Calculated properties

With r2SCAN+rVV10, we obtain for As1 Fe1 Nb1 Ni1 in P21 an average volume per atom of 13.6 Å³/atom.
Calculations on ScGa4N5 in P3m1 with DFT-r2SCAN yield an average volume per atom of 11.4 Å³/atom.